Computed values

AlN(101̄0) passivated with one NH₂ group on every outermost Al and one H atom on every outermost N, band of the torsion of NH2 bonded to Al (mixed with the wag of NH2 bonded to Al; rock of NH2 bonded to Al; one mode per cell) at the reacting site before the step N-H* + HfCl4 → N-HfCl3* + HCl, supercell cross-section 0.9 nm² by DFT (PBEsol) (remark: not checked against measurements; less sure, as it couples to atoms that were held) -> infrared intensity per cell for polarization perpendicular to the surface 17 km/mol
bare (001) surface of C54-TiSi₂, surface Si atom (bonded to 2 Si and 4 Ti, and to Ge of the adsorbate; level with the adsorbate-free surface's top heavy atom; one of 2 alike) beside reacted GeCl4 (split into Ge (on Si) and 4 × Cl (on Ti)), θ = 0.64 nm⁻² by r2SCAN on r2SCAN+rVV10 geometries (remark: the thin slab distorts; the surface is metastable, as it has a lower form; other products may be lower) -> initial-state Bader charge of Si (no core hole) -0.47 e, final-state Bader charge of Si, including the core-hole charge -1.02 e
OOH on Cl/Ru(0001) at an Cl precoverage of 5.9 atoms/nm², cell cross-section 1.02 nm^2 by RPBE//rev-vdW-DF2 (remark: the same calculation in rev-vdW-DF2 missed its lab check on clean surfaces; an adsorbed state may be short-lived) -> ΔE_form (ref. H₂O(g) and H₂(g)) 3.85 eV
zinc blende GaAs, nearest-neighbor Ga(As)–N(As) pair, charge state -1, Cs symmetry by PBEsol at r2SCAN's lattice (remark: the cell may be too small) -> average N–Ga bond length (4 bonds of the defect N, 64-site supercell, single k-point) 2.060 Å
initially clean, unterminated 4H-SiC(112̄0) after adsorbing 22.4 nm⁻² of F, removal of one surface atom as SiF4(g), 1.07 nm^2 surface supercell by RPBE//r2SCAN+rVV10 (remark: not checked against measurements; a rebuilt layer, which a real surface needn't reach; an upper bound) -> removal energy at the easiest site found, with any ligands taken from the surface 1.18 eV
amorphous As2Se3, reaction As-As + H2 → As-H + H-As of one molecule with one As-As bond, at one 2.54 Å bond picked for a low transition state, with the attacked As bonded to 2 Se and 1 As, and the leaving As to 2 Se and 1 As at angles of 84° and 99° to the bond by transition-state theory on r2SCAN+rVV10 (remark: not checked against measurements; a learned potential made the glass; other bonds change too; rough, as the saddle's unstable mode wasn't resolved; the gap nearly closes, so one determinant may be unreliable; no tunnelling or back reaction) -> log10 of the pre-exponential factor in s⁻¹ at 900 °C, including the zero-point contribution 11.8
In_P near the pseudomorphic In₀.₅Ga₀.₅As/InP(001) heterointerface, distance from interface 1 into InP = 5.2 Å, 4 bonds to In by hybrid DFT (HSE06) (remark: one site in one model) -> net spin magnetic moment in charge state -1 1 μ_B, shortest interatomic distance from the In atom to a bonded neighbor, In, charge state -1 2.660 Å, partial charge of the indium atom from intrinsic atomic orbitals, charge state -1 -0.32 e, highest Hirshfeld atomic spin density, on In, q = -1 0.26 μ_B
N₂O on O/Ir(111) at an O precoverage of 9.7 atoms/nm², cell cross-section 1.03 nm^2 by optB88-vdW//rev-vdW-DF2 (remark: the same calculation in rev-vdW-DF2 missed its lab check on clean surfaces; the search may have missed a lower arrangement of the layer; it binds differently on the clean surface) -> ΔΔE_ads vs. clean surface (positive = weaker binding) 0.29 eV
an NbOI2-type monolayer of NbOClBr (Cl above, Br below), in a form with no polar shift, on its own relaxed lattice by r2SCAN+rVV10 (remark: not checked against measurements) -> E − E_polar 16.09 meV per 8-atom cell
gas-phase ion-pair formation e⁻ + YCp2H → YCp2⁺ + H⁻ + e⁻ by ωB97M-V//ωB97X-D3(BJ) (remark: not checked against measurements) -> thermodynamic energy threshold E_thr at 0 K 7.19 eV
gaseous Cr(CO)5(PH3), name: pentacarbonyl(phosphine)chromium by ωB97X-D3(BJ) -> Hirshfeld charge on Cr 0.15 e, lowest CO ligand charge (Hirshfeld) -0.08 e, most positive Hirshfeld charge on a single CO ligand -0.06 e, Hirshfeld fragment charge q(phosphine) 0.17 e
a-Ga-Zn-O (cation ratio Ga:Zn = 5:1), O atom (bonded to 3 Ga; 3.20 Å from the defect) at interstitial H (charge +1; as a hydroxyl; nearest metals Ga at 2.4 Å, Ga at 2.5 Å, Ga at 2.9 Å, Ga at 3.0 Å and Ga at 3.0 Å) by LAK on r2SCAN geometries (remark: such values missed their lab check; a learned potential made the glass) -> ¹⁷O quadrupole coupling constant (C_Q) 5.53 MHz